Calculated properties

We ran r²SCAN on Rh₃Zn [Imm2] (-0.75% biaxial strain in the (100) plane) and found that its average volume per atom is 13.6 Å^3/atom.
When Ba₃CaSi₂O₉ [P3̄m1] is calculated with MACE-MPA-0 (machine-learned potential) (remark: without LO-TO splitting), the highest phonon wavenumber at q = 0 (without LO–TO splitting) is 741 cm-1.
When Be₂CdHgSe₄ [I4̄2m] is calculated with mTASK, the harmonic mean of the directional hole effective masses is 0.353 m0.
When ScInS2 [P-3m1] is calculated with PET-MAD-S 1.6 (machine-learned potential), the ΔEf is -1.50 eV/atom.
We ran PBEsol on CsAgAu₂Se₂ [C2/m] and found that its min. optical phonon freq. at Γ (imag. as negative) is 38.40 cm-1.
When Ba₂PbBi₂ [Cmc2₁] is calculated with PBEsol, the ΔEf is -0.72 eV/atom.
We ran PET-OMat-S (machine-learned potential) on KTlIn₂Cl₄ [P2/m] and found that its Hill-averaged shear modulus GH is 6.96 GPa, its Young's modulus (Voigt–Reuss–Hill average) is 18.62 GPa, its Voigt-Reuss-Hill Poisson ratio ν_VRH is 0.338, its polycrystalline longitudinal sound velocity is 2.744 km s⁻¹, its polycrystalline shear wave velocity is 1.358 km s⁻¹ and its Debye characteristic temperature from elastic data is 140.3 K.
When TaW₃ [Immm] is calculated with PBEsol, the average volume per atom is 16.1 Å^3/atom.
We ran MACE-MPA-0 (machine-learned potential) on La3NiO [Pm-3m] and found that its polycrystalline longitudinal sound velocity is 3.982 km s⁻¹, its polycrystalline shear wave velocity is 2.018 km s⁻¹ and its Debye characteristic temperature from elastic data is 232.0 K.
When Zr₂NbSb [P4/mmm] is calculated with PET-OMat-S (machine-learned potential), the min. optical phonon freq. at Γ (imag. as negative) is 120.0 cm-1.
We ran SG4 on AlB2-type niobium diboride [P6/mmm] (+3.6% biaxial strain in the (10-10) plane) and found that its electronic density of states near the Fermi level (within about 0.2 eV) is 0.376 states/eV per atom, its mean Fermi speed is 7.645 10⁵ m/s, its ΔE vs. the undeformed cell is 44.37 meV/atom and its mean in-plane stress (negative in compression) is 20.66 GPa.
We ran WC on YFe₂C₆ [P3̄1m] (remark: doubtful: it includes the strain energy of another functional's geometry) and found that its ΔEf is 1.10 eV/atom.
When PdCrS₄ [P2/m] is calculated with r²SCAN+rVV10, the average volume per atom is 17.4 Å^3/atom.
We ran HSE06 on Ge₃SiC₄ [P6̄m2] and found that its calculated direct band gap is 2.282 eV.
We ran LDA on Au₃InSb₂ [Cmcm] and found that its calculated band gap is 0.00 eV.
When Ba₃BiAs₄ [Immm] (+2.25% uniaxial strain along [001]) is calculated with rVV10 (remark: doubtful), the electronic density of states near the Fermi level (within about 0.2 eV) is 0.396 states/eV per atom.
We ran rVV10 on C₄H₅N₃O₅ [P1̄] (at 3 GPa) (remark: doubtful) and found that its average electron effective mass is 4.09 m0.
When Ti₂WP₂ [P4/mbm] is calculated with r²SCAN, the electronic density of states near the Fermi level (within about 0.2 eV) is 0.498 states/eV per atom, the Hill-averaged shear modulus GH is 110.8 GPa, the Young's modulus (Voigt–Reuss–Hill average) is 277.7 GPa, the elastic modulus C11 is 335.4 GPa, the elastic modulus C12 is 99.86 GPa and the elastic modulus C13 is 131.8 GPa.
When VNi₂S₆ [C2/m] is calculated with rVV10, the magnetization M is 0.12 μB per atom.
When calcium thioaluminate [I4/m] is calculated with PBEsol, the Hill-averaged shear modulus GH is 16.74 GPa, the Young's modulus (Voigt–Reuss–Hill average) is 40.73 GPa, the elastic modulus C11 is 47.49 GPa, the elastic modulus C12 is 4.70 GPa and the elastic modulus C13 is 4.81 GPa.
When Y2Au3Si [Pmm2] is calculated with HSE06, the electronic density of states near the Fermi level (within about 0.2 eV) is 0.318 states/eV per atom.
When Hf6SnSi [Pm-3] is calculated with LDA, the average volume per atom is 19.4 Å^3/atom.
We ran HSE06 on Li₂SOH₂ [Pm] and found that its calculated density is 1.498 g/cc and its average nearest-neighbour interatomic distance is 1.451 Å.
We ran HSE06 on TiRu₃ [Pm3̄m] and found that its ΔEf is -0.22 eV/atom.